DFT results

Compound & Symmetry & System & Method & Remark & Computed band-gap energy [eV] \\
\hline
InAl5Se5S & No. 8 & - & rev-vdW-DF2 & - & 1.2 \\
Mg2Cd3SSe4 (11-20) & No. 160 & 8.4 Å film & TASK & - & 3.2 \\
TaNi2Al3 (110) & No. 123 & 6.1 Å film & WC & - & 0.0 \\
RbLi2BiCl6 (11-20) & No. 148 & 9.9 Å film & DFT-HSE06 & doubtful: the cell's symmetry or starting geometry may have kept it from a lower structure & 4.4 \\